Simulation summary

When the (010) surface of ZnInGeAs3 (Cm) (8.2 Å film) is calculated with HSE06, the theoretical band gap is 1.05 eV.
When a neutral P vacancy (site 2 of 2) in Al₃PAsSb (No. 156) (48-atom cell, chemical potentials of the pure elements) is calculated with PBEsol+D3(BJ) (remark: doubtful: it includes the strain energy of another functional's geometry), the defect formation energy is 3.89 eV.